Q: What does r²SCAN give for Sr$_{6}$TaO$_{8}$ [Fm$\bar{3}$m] (under biaxial strain of -1% in the (001) plane)?
A: The volume is 17.4 Å³ per atom.

Q: What does GGA-PBEsol give for CeGaO3 [Pm-3m]?
A: The volume is 11.4 Å³ per atom.

Q: What does r²SCAN give for NiPt5 [P4/mmm] (remark: doubtful)?
A: The volume is 14.6 Å³ per atom.

Task: estimate the SOGGA result for Sr$_{2}$SiGeH$_{12}$ [R$\bar{3}$m] (under biaxial strain of -1.2% in the (0001) plane).
Answer: volume 9.4 Å³ per atom

Q: What does GGA-PBEsol give for V$_{2}$WO$_{8}$ [Cmm2] (under biaxial strain of +1% in the (001) plane)?
A: The volume is 12.9 Å³ per atom.

Task: estimate the GGA-PBEsol result for NiPbH6 [R-3m] (-1.2% biaxial strain in the (10-10) plane).
Answer: volume 8.6 Å³ per atom

Q: What does r²SCAN give for AuPTe [Cm] (+2.4% [010] uniaxial strain) (remark: doubtful: it relaxed to a cell whose proportions differ from the given one's by over 8%)?
A: The volume is 24.6 Å³ per atom.

Task: estimate the GGA-PBEsol result for V4AlSn [I422].
Answer: volume 15.3 Å³ per atom